First-principles data

| crystal | symmetry | system | method | remark | formation energy [eV] |
|---|---|---|---|---|---|
| Ba2 In5 Sn1 Sr3 | P-6m2, No. 187 | neutral In-on-Sr antisite (5-fold site), 33-atom host supercell, chemical potentials taken from the elemental phases | PET-OMAD-S (machine-learned potential) | - | 0.94 |
| Ca1 Cl6 Cs1 Sb1 | P312, No. 149 | neutral Cl monovacancy, 27-atom host supercell, chemical potentials taken from the elemental phases | AM05 | - | 2.86 |
| C1 N3 Nb3 Zr1 | P3m1, No. 156 | neutral C-on-N antisite (site 1 of 3), 32-atom host supercell, chemical potentials taken from the elemental phases | hybrid DFT (HSE06) | doubtful: it includes the strain energy of another functional's geometry | 1.22 |
| Cr4AgZnS8 | I-4m2 | neutral Ag-on-Cr antisite, 28-atom cell, from the pure elements | DFT (PBEsol) | - | 2.57 |
| Al1 As6 Ga6 Sb1 | R3m, No. 160 | neutral Ga monovacancy (site 6 of 6), 42-atom host supercell, chemical potentials taken from the elemental phases | r2SCAN+D3(BJ) | - | 2.49 |
| Mo7 Nb1 | R-3m, No. 166 | neutral Mo monovacancy (site 3 of 3), molybdenum-rich, 32 atoms/cell | PET-MAD-S 1.6 (machine-learned potential) | - | 3.00 |
| Co3 Ir1 Nb2 | P63/mmc, No. 194 | neutral Nb monovacancy, 36-atom host supercell, chemical potentials taken from the elemental phases | DFT (PBEsol) | - | 2.96 |
| Ag2 Al4 Cu1 Ir1 | P3m1, No. 156 | neutral Ag-on-Al antisite (next to 3 Ir), 32-atom host supercell, chemical potentials taken from the elemental phases | DFT (PBEsol) | - | 1.89 |
| Hf4 Mo1 Pd3 | P4/mmm, No. 123 | neutral Mo-on-Hf antisite (8-fold site), 32-atom host supercell, chemical potentials taken from the elemental phases | PET-MAD-S 1.6 (machine-learned potential) | - | 1.58 |
| Ba2 Bi1 O6 Sc1 | R-3, No. 148 | neutral O monovacancy, 30-atom host supercell, chemical potentials taken from the elemental phases | optPBE-vdW | doubtful: it includes the strain energy of another functional's geometry | 2.39 |
| Ag4 Ga3 In1 La2 | P-4m2, No. 115 | neutral Ga monovacancy (4-fold site), 30-atom host supercell, chemical potentials taken from the elemental phases | DFT (PBEsol) | - | 1.61 |
| Ni2 Si1 | Pmmn, No. 59 | neutral Ni monovacancy (12-fold site), silicon-rich, 36 atoms/cell | hybrid DFT (HSE06) | doubtful: it includes the strain energy of another functional's geometry | 0.27 |
| HfSnS2 | R-3m | neutral Sn vacancy, 36-atom cell, from the pure elements | hybrid DFT (HSE06) | doubtful: it includes the strain energy of another functional's geometry | -0.21 |
| Y2Pt4Al3Ge | P-4m2 | neutral Y vacancy, 30-atom cell, from the pure elements | MS1 | doubtful: it includes the strain energy of another functional's geometry | 4.42 |
| Ag2 La5 Sb1 | I4/mcm, No. 140 | neutral Ag monovacancy, 32-atom host supercell, chemical potentials taken from the elemental phases | DFT (PBEsol) | - | 1.07 |
| Al2S3 | R-3 | neutral Al vacancy (site 2 of 3), 70-atom cell, Al-rich | AM05 | doubtful: it includes the strain energy of another functional's geometry | 6.08 |